## Th2N3H2(0001) surface [#166]
r2SCAN+D4 results
work function: 2.07 eV

## LaAcCu4(001) surface [#12]
DFT-r2SCAN results
work function: 2.95 eV